one Al atom adsorbed on the bare (0001) surface of α-Al2O3 | transition-state theory on HSE06//r²SCAN+rVV10 (remark: the same calculation in r2SCAN+rVV10 missed its lab check on barriers; the prefactor is assumed, and may be tenfold off) | rate constant k_hop(25 °C) per path, easiest direction 0.096 s⁻¹ | rate constant k_hop(100 °C) per path, easiest direction 72 s⁻¹ | rate constant k_hop(250 °C) per path, easiest direction 150000 s⁻¹ | rate constant k_hop(400 °C) per path, easiest direction 1.1e+07 s⁻¹
wolfram (Im-3m), ordered alloy with Ta on 1 of 16 W sites, neutral W15Ta cell of symmetry Pm-3m, in tension along [100], other stresses relaxed | PBEsol | true stress at 15% tensile strain 30.2 GPa | true stress at 17.5% tensile strain 29.9 GPa | true stress at 20% tensile strain 26.8 GPa
the aqueous equilibrium [TeO(H3SiO4)(OH)4]⁻ + H4SiO4 ⇌ [TeO(H3SiO4)2(OH)3]⁻ + H2O, ligand, in any protonation state: silicate | r²SCAN-D4/SMD//B3LYP-D4 with 12 explicit outer waters (remark: not checked against measurements, and ωB97M-V/SMD's mean absolute error on binding constants is 2.5 log units) | log K at 25 °C 0.7
non-crystalline In-Zn oxide of metal composition In:Zn = 2:1, In atom (bonded to 5 O; 3.33 Å from the defect) at interstitial H (charge +1; as a hydroxyl; nearest metals Zn at 2.4 Å, In at 2.6 Å, In at 2.7 Å, In at 2.7 Å and Zn at 3.0 Å) | HSE06 on r²SCAN geometries (remark: such values missed their lab check, which had only other elements; a learned potential made the glass; includes a lasting rearrangement of the glass) | ¹¹⁵In quadrupolar coupling constant C_Q -219 MHz
reaction HI* → H* + I* on Si-terminated MnP-type RhSi(011) (axes b < a < c) precovered with 8.8 I per nm², 1.58 nm² cell | harmonic transition-state theory on RPBE//rev-vdW-DF2 (remark: the barrier may be too high, as the path starts above the reactants' lowest state; the barrier may be too low, as DFT didn't follow the whole path; the reactant is unbound in this method, so this means little) | log₁₀ of the forward rate constant kf (s⁻¹) at 200 °C -3.3 | log₁₀ of the forward rate constant kf (s⁻¹) at 300 °C -0.7 | log₁₀ of the forward rate constant kf (s⁻¹) at 400 °C 1.2
α-cristobalite SiO2(101) with 4.9 single silanols per nm², band of the bend of OH bonded to Si (mixed with the Si-O stretch of OH bonded to Si; one mode per cell) at the reacting site after the step O-MoCl3(OH)* + H2O → O-MoCl2(OH)2* + HCl (earlier: MoCl5 binds at O-H and loses Cl as HCl, then H2O replaces the grafted group's Cl with OH, releasing HCl), 1.6 nm² cell | PBEsol (remark: such values missed their lab check in r2SCAN+rVV10; the product may have lower forms) | harmonic normal-mode frequency 1013 cm⁻¹
reaction in water in which peracetic acid oxidizes the Si–Si bond of Si(OH)3–SiH2F (a molecular model of silicon), 3 further explicit waters, etchant at 1 mol/L, multistep oxidation | ωB97M-V/SMD//B3LYP-D4 (remark: this method missed its lab check; in ωB97M-V/SMD it lies below a neighboring minimum, so is no barrier from that side) | G_rel of the Si–O bond-forming, H-transfer transition state TS1 (25 °C, zero at separated reactants) 26.6 kJ mol⁻¹
amorphous phase of Ni48Al12N40, melt-quenched, begun with parallel moments, atoms at rest | PBEsol + Kubo-Greenwood (remark: this method missed its lab check on glasses; the true value may be far higher, owing to localization; some light atoms bonded to each other; partly a metal with trapped N2 molecules; its elements have begun to separate, so it may depend on the cell's size; not fully relaxed; a learned potential made the glass) | channel-resolved ρ0, spin parallel to the initial moments 640 μΩ·cm | residual resistivity of the antiparallel spin channel taken alone 630 μΩ·cm
hafnium zirconate (Pc), Al(Zr)-H(i) complex, polar orthorhombic phase, Hf and Zr in alternate (001) planes, charge +1, spin 1/2, about C1 symmetry, nucleus: O with 1 Al at 1.97 Å, 2 Hf at 2.16 to 2.27 Å and 1 Zr at 2.39 Å, 2.53 Å from the atom with the most spin | PBEsol on HSE06 geometries (remark: a lower, rearranged state exists) | isotropic ¹⁷O hyperfine constant A_iso -3.21 MHz | ¹⁷O anisotropic hfi parameter (A∥ − a)/2 -5.22 MHz | ¹⁷O quadrupolar coupling constant CQ -1.07 MHz | site spin magnetisation (Voronoi-cell integration) 0.031 electrons
organosilicate glass (SiCOH) with one methyl group to three Si (modelled as Si30C10O55H30), reaction Si-CH3 + CH3OH → Si-OCH3 + CH4 of one molecule with one Si-CH3 bond, at one 1.83 Å bond picked as typical, with the attacked Si bonded to O at 1.61, O at 1.63, O at 1.65 and C at 1.83 Å, and the leaving C to 3 H and 1 Si at angles of 110°, 111° and 112° to the bond, with the molecule beside it, before it reacts | r²SCAN+rVV10 (remark: the glass is a bond-switching model) | QTAIM charge of the attacked Si center 3.14 e | Bader charge on the leaving C atom -0.81 e | Bader effective charge of the O atom originating from the molecule -1.18 e | QTAIM charge of the transferred H atom 0.62 e
interstitial O near the interface of amorphous Al2O3 on amorphous InGaZnO4, 4.4 Å into the amorphous InGaZnO4 from interface 1, bonded to 2 O at charge +2, bonded to 2 Ga + 1 Zn at charge -2, Fermi level at the VBM of amorphous InGaZnO4, against O2 molecules | HSE06 (remark: one site in one model; the defect moves or rebonds away from this site; not checked against measurements) | E_form(q = 0) 0.67 eV
GaP (110) surface, no adsorbates, etch step COF2(g) → COF (on 1 P) + F (on 1 Ga) (COF2 breaking its C-F bond), 1.25 nm² cell | r²SCAN+rVV10 (remark: not checked against measurements; the path starts from an adduct; the saddle covers only a later part of the step) | ΔE‡ relative to the adsorbed state 0.08 eV | energy of the transition state relative to the isolated reactants -0.70 eV | overall activation energy, taken as the largest climb from any state to a later one 0.08 eV
SiHCl3(ads) → SiCl3(ads) + H(ads) on acac-precovered (2.6 nm⁻²) Co/Si-terminated CoSi(100), 1.56 nm² cell, acac: acetylacetonate | harmonic transition-state theory on r²SCAN+rVV10//rev-vdW-DF2 (remark: the same calculation in rev-vdW-DF2 missed its lab check on clean surfaces' barriers; a lower path may have been missed; DFT didn't follow the whole path; the slab's lower magnetic state isn't used; may be too fast, as any rise to the separated fragments isn't counted) | log₁₀ of the forward rate constant kf (s⁻¹) at 200 °C 0.9 | log₁₀ of the forward rate constant kf (s⁻¹) at 300 °C 2.7 | log₁₀ of the forward rate constant kf (s⁻¹) at 400 °C 4.0 | log10 γ (reaction probability per gas-phase collision with the surface, no blocking by the layer, 300 °C) -8.9
adsorbed Co monomer on a pseudomorphic Nb double layer on Mo(110) | RPBE (remark: the same calculation in r2SCAN+rVV10 missed its lab check on metal adatoms; functionals disagree on its spin; the added element's arrangement is assumed) | E_ads (vs. isolated atom, negative = bound) -3.760 eV
diffusion of the pair of substitutional C and a vacancy on Si sites along the coincidence interface of tetragonal MoSi2(110) with Ta-terminated WC-type TaN(0001), matched at 4:9 surface cells, rotated by 0.1°, TaN strained by 2.8% and 2.5% | r²SCAN (remark: this method missed its lab check; an idealized interface) | migration barrier along [-111] 2.60 eV | migration barrier in the plane, perpendicular to [-111] 2.60 eV | migration barrier along the easiest direction, referenced to bulk 1.34 eV
a-InGaZnO (In:Ga:Zn = 1:3:6), Zn atom (neighbours O at 1.92, 1.96, 2.05 and 2.13 Å; nearest metal Zn at 2.59 Å; 3.98 Å from the defect) at interstitial H (charge +1; as a hydroxyl; nearest metals Zn at 2.3 Å, Zn at 2.4 Å, Ga at 2.5 Å, Zn at 2.6 Å and Ga at 2.7 Å) | HSE06 on r²SCAN geometries (remark: such values missed their lab check; a learned potential made the glass; the sign means little, as η is near 1) | electric quadrupole interaction constant C_Q(⁶⁷Zn) 22.0 MHz | EFG asymmetry parameter η 0.99
tantalum disilicide (P6_222), palladium diffusing by the vacancy mechanism, on Si's site, paired with a vacancy of Si | PBEsol on r²SCAN geometries (remark: the same calculation in r2SCAN missed its lab check) | activation energy for diffusion with a frozen-in vacancy concentration 0.80 eV
reaction Rh(CH2CHCHCH2)(Cp)* → Rh(CH2CHCHCH2)* + (Cp)* on Rh(111) precovered with 10.2 O per nm², 1.57 nm² cell | harmonic transition-state theory on rev-vdW-DF2 (remark: this method missed its lab check on clean surfaces' barriers; the saddle has no imaginary mode on a rigid slab; may be too fast, as any rise to the separated fragments isn't counted) | log10 γ (reaction probability per gas-phase collision with the surface, no blocking by the layer, 300 °C) 0.0
intermediate of the gas-phase ligand exchange MoOCl3 + Al(N(CH3)2)3 → MoO(N(CH3)2)Cl2 + Al(N(CH3)2)2Cl, doublet, with both the old and the new bonds | PBE0-D3(BJ)//ωB97X-D3(BJ) (remark: not checked against measurements) | 298 K enthalpy referenced to the isolated reactants -196.4 kJ mol⁻¹
reaction Co(Me-amd)2(g) + 2 Al(CH3)3(g) → Co(s) + 2 Al(Me-amd)(CH3)2(g) + C2H6(g), Me-amd: N,N'-dimethylacetamidinate | ωB97M-V with measured sublimation enthalpies (remark: this method missed its lab check) | heat of reaction at 298 K (ΔH) -4.67 eV
4H-carborundum, complex of sulfur at the carbon position and vanadium at the silicon position, 4H polytype, charge 0, spin 3/2, on the quasi-cubic site of C and the quasi-cubic site of Si, about Cs symmetry, nucleus: Si with 4 C at 1.83 to 1.93 Å, 2.71 Å from the atom with the most spin, mean of 2 alike | DD-PBE0 on HSE06 geometries (remark: the isotropic part lacks core polarization) | isotropic hyperfine interaction with the ²⁹Si nucleus -8.90 MHz | b(²⁹Si) (A∥ = a + 2b) -0.42 MHz
bixbyite indium sesquioxide, Fe(In) defect, S6-symmetric In site, charge +1, 4 unpaired electrons, no free-carrier scattering | HSE06 (partly with r²SCAN force constants) + T-matrix and Boltzmann transport (remark: the same calculation in r2SCAN missed its lab check on dopants that give free carriers; the defect's scattering is probably a little low; leaves out scattering by the defect's spin or reorientation; the change in the bonds probably reaches beyond the atoms calculated) | 300 K lattice thermal conductivity at a defect density of 1E17 cm-3 12.8 W m-1 K-1 | lattice thermal conductivity at 300 K for a defect concentration of 1 × 10¹⁸ cm⁻³ 12.7 W m-1 K-1 | lattice thermal conductivity κl (300 K, 1e19 defects/cm³) 12.6 W m-1 K-1 | kph (300 K, defect conc. 1e20 cm⁻³) 11.7 W m-1 K-1 | κph (T = 300 K, n_def = 1 × 10²¹ cm⁻³) 8.24 W m-1 K-1
monoclinic hafnium dioxide, Mg(Hf)-S(O) complex, charge -1, spin 1/2, on the O site with 3 Hf at a mean 2.08 Å, about C1 symmetry, nucleus: Mg with 4 O at 1.95 to 2.21 Å and 1 S at 2.36 Å, part of the defect, 2.36 Å from the atom with the most spin | HSE06 (remark: this charge is never the stable one; the isotropic part lacks core polarization) | ²⁵Mg principal hyperfine coupling constant of smallest magnitude -0.27 MHz | intermediate-magnitude principal value of the ²⁵Mg hyperfine tensor -0.50 MHz | principal value of A(²⁵Mg) with the greatest magnitude -1.73 MHz
the reaction SiCl2F2* → SiCl2F* + F* on Si/Ti-terminated Ti5Si3(0001) | optB88-vdW//rev-vdW-DF2 (remark: the same calculation in rev-vdW-DF2 missed its lab check; the program warned about an electronic state; the barrier may be too low, as DFT didn't follow the whole path; it probably has a faster way to split) | activation barrier relative to the adsorbed reactant 0.19 eV | transition-state energy referenced to the vapor-phase reactant -2.00 eV